DFT results

formula & case & method & remark & isotropic ³¹P hyperfine coupling a [MHz] & axial ³¹P hyperfine coupling b (A∥ = a + 2b) [MHz] \\
\hline
zinc-blende indium(III) phosphide & gallium on the phosphorus site (Ga_{P}), charge -1, spin 1/2, about C1 symmetry, nucleus: P with 4 In at 2.56 to 2.58 Å, 4.21 Å from the atom with the most spin & PBEsol on HSE06 geometries & the isotropic part lacks core polarization; in a test radical the isotropic part was over 25% off the all-electron value & 72.3 & 21.6 \\